[r2SCAN] BaMg8Al4 in I4/mmm, Au substituting for Mg (10-fold site), 1 in 32: density of states within about 0.4 eV of the Fermi level = 0.361 states/eV per atom
[HSE06] Pb4GeTe5 in C2/m, no. 12, neutral point defect V(Pb) (site 2 of 2), 30 atoms/cell: calculated widest gap near the Fermi level = 1.173 eV, calculated gap between filled and empty levels = 0.000 eV
[SevenNet-l3i5 (machine-learned potential)] ordered In0.6Al0.4P in Cm, no. 8: volume = 24.1 Å³ per atom
[r2SCAN+D3(BJ)] Ba2LaRuO6 in P-1, no. 2, point defect Sr(La), 1-in-4 replacement (remark: not the ground state): net spin moment of the cell = 11 μB, largest spin moment on one atom = 1.675 μB
[SevenNet-0 (machine-learned potential)] ordered In0.5Ga0.5Te(101) surface in I4/mcm, no. 140, slab thickness = 13.0 Å: surface energy = 0.24 J/m²
[r2SCAN] BaYSe2F in P4/mmm, no. 123, neutral point defect V(Y), 30-atom host supercell, chemical potentials taken from the elemental phases: formation energy = 9.72 eV
[r2SCAN] Rb5AuO2Po in P4/mmm, no. 123, neutral point defect V(Rb) (10-fold site), 36 atoms/cell: net spin moment of the cell = 1 μB, largest spin moment on one atom = 0.115 μB
[HSE06] CoCu2Al2 in I4mm, (110) surface, 8.4 Å film (remark: doubtful: it includes the strain energy of another functional's geometry): surface energy = 1.02 J/m²
[PET-OMAD-S+D3(BJ) (machine-learned potential)] Al3As2Sb in Pmn21, no. 31: formation energy = -0.23 eV per atom
[SevenNet-0 (machine-learned potential)] Zr3C2Si in P63/mmc, neutral O interstitial, 36-atom cell, from the pure elements: formation energy = -2.73 eV
[PBEsol] MgCd2Zn2O5 in Cm, Fe substituting for Zn (site 2 of 2), 1 in 6: substitution energy = 0.92 eV
[PBEsol] ordered Sc0.25In0.25Al0.5N in C2/m, no. 12: bulk modulus = 223 GPa